DFT results

Compound	Symmetry	Functional	Calculated minimum direct band gap [eV]
Li2CaC3	I4/mmm	r2SCAN+rVV10	0.84